Compound & Space group & Theory & Result \\
\hline
Mn2Ga5 & P4/mbm, tetragonal & DFT-r2SCAN & rms displacement of Mn along c at 298 K 0.074 Å; √⟨u_⊥c²⟩ of Mn at 298 K 0.076 Å; rms displacement of Ga along c at 298 K 0.088 Å; √⟨u_⊥c²⟩ of Ga at 298 K 0.085 Å \\
SrGe2O5 & Cmce, orthorhombic & DFT-r2SCAN & RMS atomic displacement (O, a axis, 298 K) 0.082 Å; rms displacement of O along the b axis at 298 K 0.079 Å; rms displacement of O along c at 298 K 0.084 Å \\
CaSc2O4 (calcium scandium oxide) & Cmcm, orthorhombic & DFT-r2SCAN & RMS atomic displacement (O, a axis, 298 K) 0.070 Å; rms displacement of O along the b axis at 298 K 0.071 Å; rms displacement of O along c at 298 K 0.074 Å \\
BaAl4O7 & C2/c, monoclinic & DFT-r2SCAN & RMS atomic displacement (Ba, a axis, 298 K) 0.105 Å; rms displacement of Ba along the b axis at 298 K 0.080 Å; rms displacement of Ba along c at 298 K 0.095 Å; RMS atomic displacement (Al, a axis, 298 K) 0.073 Å; rms displacement of Al along the b axis at 298 K 0.071 Å; rms displacement of Al along c at 298 K 0.067 Å \\
MgZrNi2Sb2 & I-42d, tetragonal & DFT-r2SCAN & rms displacement of Mg along c at 298 K 0.087 Å; √⟨u_⊥c²⟩ of Mg at 298 K 0.091 Å; rms displacement of Zr along c at 298 K 0.064 Å; √⟨u_⊥c²⟩ of Zr at 298 K 0.063 Å; rms displacement of Ni along c at 298 K 0.072 Å; √⟨u_⊥c²⟩ of Ni at 298 K 0.072 Å \\
Bi2GeTe4 & R-3m, rhombohedral & r2SCAN+rVV10 & rms displacement of Bi along c at 298 K 0.133 Å; √⟨u_⊥c²⟩ of Bi at 298 K 0.112 Å; rms displacement of Ge along c at 298 K 0.147 Å; √⟨u_⊥c²⟩ of Ge at 298 K 0.143 Å; rms displacement of Te along c at 298 K 0.111 Å; √⟨u_⊥c²⟩ of Te at 298 K 0.101 Å \\
AuPClF3 & Pnma, orthorhombic & r2SCAN+rVV10 & RMS atomic displacement (Au, a axis, 298 K) 0.153 Å; rms displacement of Au along the b axis at 298 K 0.161 Å; rms displacement of Au along c at 298 K 0.165 Å; RMS atomic displacement (P, a axis, 298 K) 0.150 Å; rms displacement of P along the b axis at 298 K 0.169 Å; rms displacement of P along c at 298 K 0.151 Å \\
Cu2MnSnTe4 & I-42m, tetragonal & r2SCAN+rVV10 & rms displacement of Te along c at 298 K 0.114 Å; √⟨u_⊥c²⟩ of Te at 298 K 0.116 Å \\
Sr2ZnSbN & P21/m, monoclinic & r2SCAN+rVV10 & RMS atomic displacement (Sr, a axis, 298 K) 0.095 Å; rms displacement of Sr along the b axis at 298 K 0.097 Å; rms displacement of Sr along c at 298 K 0.094 Å; RMS atomic displacement (Zn, a axis, 298 K) 0.087 Å; rms displacement of Zn along the b axis at 298 K 0.092 Å; rms displacement of Zn along c at 298 K 0.116 Å \\
Li2NbO3 & C2/m & DFT-r2SCAN & RMS atomic displacement (Li, a axis, 298 K) 0.155 Å; rms displacement of Li along the b axis at 298 K 0.128 Å; rms displacement of Li along c at 298 K 0.147 Å; RMS atomic displacement (Nb, a axis, 298 K) 0.057 Å; rms displacement of Nb along the b axis at 298 K 0.057 Å; rms displacement of Nb along c at 298 K 0.069 Å \\
Ge2SiSe4 & P21/c & r2SCAN+rVV10 & RMS atomic displacement (Ge, a axis, 298 K) 0.144 Å; rms displacement of Ge along the b axis at 298 K 0.137 Å; rms displacement of Ge along c at 298 K 0.147 Å; RMS atomic displacement (Si, a axis, 298 K) 0.116 Å; rms displacement of Si along the b axis at 298 K 0.117 Å; rms displacement of Si along c at 298 K 0.112 Å \\
TlGaSe2 & I4/mcm & r2SCAN+rVV10 & rms displacement of Tl along c at 298 K 0.166 Å; √⟨u_⊥c²⟩ of Tl at 298 K 0.233 Å; rms displacement of Ga along c at 298 K 0.095 Å; √⟨u_⊥c²⟩ of Ga at 298 K 0.132 Å; rms displacement of Se along c at 298 K 0.110 Å; √⟨u_⊥c²⟩ of Se at 298 K 0.122 Å \\
NaAlMo2O8 (sodium aluminum molybdate) & C2/c, monoclinic & DFT-r2SCAN & RMS atomic displacement (Na, a axis, 298 K) 0.172 Å; rms displacement of Na along the b axis at 298 K 0.129 Å; rms displacement of Na along c at 298 K 0.135 Å; RMS atomic displacement (Al, a axis, 298 K) 0.074 Å; rms displacement of Al along the b axis at 298 K 0.084 Å; rms displacement of Al along c at 298 K 0.099 Å \\
Y(SeO3)F & P21/c, monoclinic & DFT-r2SCAN & RMS atomic displacement (O, a axis, 298 K) 0.083 Å; rms displacement of O along the b axis at 298 K 0.101 Å; rms displacement of O along c at 298 K 0.110 Å; RMS atomic displacement (F, a axis, 298 K) 0.138 Å; rms displacement of F along the b axis at 298 K 0.092 Å; rms displacement of F along c at 298 K 0.083 Å \\
Li3RuO4 & P2/c & DFT-r2SCAN & RMS atomic displacement (O, a axis, 298 K) 0.079 Å; rms displacement of O along the b axis at 298 K 0.077 Å; rms displacement of O along c at 298 K 0.077 Å \\
ErAsSe & Pnma, orthorhombic & DFT-r2SCAN & RMS atomic displacement (Er, a axis, 298 K) 0.083 Å; rms displacement of Er along the b axis at 298 K 0.072 Å; rms displacement of Er along c at 298 K 0.072 Å; RMS atomic displacement (As, a axis, 298 K) 0.084 Å; rms displacement of As along the b axis at 298 K 0.082 Å; rms displacement of As along c at 298 K 0.079 Å \\
Na3Sr2TaO6 & C2/m, monoclinic & DFT-r2SCAN & RMS atomic displacement (Na, a axis, 298 K) 0.134 Å; rms displacement of Na along the b axis at 298 K 0.125 Å; rms displacement of Na along c at 298 K 0.112 Å; RMS atomic displacement (Sr, a axis, 298 K) 0.070 Å; rms displacement of Sr along the b axis at 298 K 0.070 Å; rms displacement of Sr along c at 298 K 0.099 Å \\
Ba4ZrRu3O12 & R-3m & DFT-r2SCAN & rms displacement of O along c at 298 K 0.091 Å; √⟨u_⊥c²⟩ of O at 298 K 0.093 Å \\
TlZn(SO4)Cl & P21/c & DFT-r2SCAN & RMS atomic displacement (O, a axis, 298 K) 0.177 Å; rms displacement of O along the b axis at 298 K 0.175 Å; rms displacement of O along c at 298 K 0.164 Å \\
NaMnF4 & P21/c, monoclinic & r2SCAN+U & RMS atomic displacement (Na, a axis, 298 K) 0.132 Å; rms displacement of Na along the b axis at 298 K 0.132 Å; rms displacement of Na along c at 298 K 0.130 Å; RMS atomic displacement (Mn, a axis, 298 K) 0.097 Å; rms displacement of Mn along the b axis at 298 K 0.090 Å; rms displacement of Mn along c at 298 K 0.086 Å \\
anti-Ruddlesden-Popper Ca4Sb2O & - & r2SCAN+rVV10 & rms displacement of Ca along c at 298 K 0.111 Å; √⟨u_⊥c²⟩ of Ca at 298 K 0.096 Å; rms displacement of Sb along c at 298 K 0.084 Å; √⟨u_⊥c²⟩ of Sb at 298 K 0.093 Å; rms displacement of O along c at 298 K 0.214 Å; √⟨u_⊥c²⟩ of O at 298 K 0.079 Å \\
Ca3La3(BO3)5 & P63mc, hexagonal & DFT-r2SCAN & rms displacement of Ca along c at 298 K 0.077 Å; √⟨u_⊥c²⟩ of Ca at 298 K 0.072 Å; rms displacement of La along c at 298 K 0.068 Å; √⟨u_⊥c²⟩ of La at 298 K 0.072 Å; rms displacement of B along c at 298 K 0.076 Å; √⟨u_⊥c²⟩ of B at 298 K 0.073 Å \\
2H-LiNbS2 & P63/mmc & DFT-r2SCAN & rms displacement of Li along c at 298 K 0.118 Å; √⟨u_⊥c²⟩ of Li at 298 K 0.133 Å; rms displacement of Nb along c at 298 K 0.062 Å; √⟨u_⊥c²⟩ of Nb at 298 K 0.058 Å; rms displacement of S along c at 298 K 0.071 Å; √⟨u_⊥c²⟩ of S at 298 K 0.070 Å \\
BaY2F8 (BYF) & C2/m, monoclinic & DFT-r2SCAN & RMS atomic displacement (Ba, a axis, 298 K) 0.095 Å; rms displacement of Ba along the b axis at 298 K 0.085 Å; rms displacement of Ba along c at 298 K 0.096 Å; RMS atomic displacement (Y, a axis, 298 K) 0.072 Å; rms displacement of Y along the b axis at 298 K 0.073 Å; rms displacement of Y along c at 298 K 0.071 Å \\
SrTm2O4 & Pnma, orthorhombic & DFT-r2SCAN & RMS atomic displacement (Sr, a axis, 298 K) 0.076 Å; rms displacement of Sr along the b axis at 298 K 0.073 Å; rms displacement of Sr along c at 298 K 0.078 Å; RMS atomic displacement (Tm, a axis, 298 K) 0.065 Å; rms displacement of Tm along the b axis at 298 K 0.057 Å; rms displacement of Tm along c at 298 K 0.062 Å \\
rhombohedral Ni3Se2 & R32 & DFT-r2SCAN & rms displacement of Ni along c at 298 K 0.077 Å; √⟨u_⊥c²⟩ of Ni at 298 K 0.079 Å; rms displacement of Se along c at 298 K 0.073 Å; √⟨u_⊥c²⟩ of Se at 298 K 0.073 Å \\
LiGdO2 & Pnma & DFT-r2SCAN & RMS atomic displacement (Li, a axis, 298 K) 0.108 Å; rms displacement of Li along the b axis at 298 K 0.152 Å; rms displacement of Li along c at 298 K 0.095 Å; RMS atomic displacement (Gd, a axis, 298 K) 0.069 Å; rms displacement of Gd along the b axis at 298 K 0.063 Å; rms displacement of Gd along c at 298 K 0.078 Å \\
CdIn2SnAs4 & I-42m, tetragonal & r2SCAN+rVV10 & rms displacement of As along c at 298 K 0.106 Å; √⟨u_⊥c²⟩ of As at 298 K 0.105 Å \\
Y3Pd2Si3 & Cmcm & DFT-r2SCAN & RMS atomic displacement (Y, a axis, 298 K) 0.079 Å; rms displacement of Y along the b axis at 298 K 0.076 Å; rms displacement of Y along c at 298 K 0.073 Å; RMS atomic displacement (Pd, a axis, 298 K) 0.076 Å; rms displacement of Pd along the b axis at 298 K 0.089 Å; rms displacement of Pd along c at 298 K 0.101 Å \\
Ca3Ta2O8 & C2/c, monoclinic & DFT-r2SCAN & RMS atomic displacement (O, a axis, 298 K) 0.112 Å; rms displacement of O along the b axis at 298 K 0.092 Å; rms displacement of O along c at 298 K 0.097 Å \\
Li2Si2O5 (LS2) & Pbcn, orthorhombic & DFT-r2SCAN & RMS atomic displacement (O, a axis, 298 K) 0.096 Å; rms displacement of O along the b axis at 298 K 0.088 Å; rms displacement of O along c at 298 K 0.095 Å \\
CaAl12O19 (CA6) & P63mc, hexagonal & DFT-r2SCAN & rms displacement of Ca along c at 298 K 0.119 Å; √⟨u_⊥c²⟩ of Ca at 298 K 0.140 Å; rms displacement of Al along c at 298 K 0.066 Å; √⟨u_⊥c²⟩ of Al at 298 K 0.055 Å; rms displacement of O along c at 298 K 0.066 Å; √⟨u_⊥c²⟩ of O at 298 K 0.065 Å \\